Task: estimate the PBEsol result for Au_In in Ti3In (space group Pm-3m) (1 in 8).
Answer: average DOS within approximately ±0.4 eV of the Fermi level 1.286 states/eV per atom

Task: estimate the HSE06 result for a neutral F interstitial in CaLa2CoO6 (space group R-3) (30-atom cell).
Answer: total spin magnetic moment of the cell 2 μ_B and largest single-site spin moment (m_max) 1.022 μ_B

Task: estimate the PBEsol+SOC result for β-Po(11-20) (11.9 Å film).
Answer: computed Eg 0.00 eV
In the lab, bulk Po (β, simple rhombohedral, R-3m) shows a band gap of 0 eV (metallic, no gap).

Q: What does HSE06 give for CaMgLa4Se3S3 (space group P2/m)?
A: The average DOS within approximately ±0.4 eV of the Fermi level is 0.272 states/eV per atom.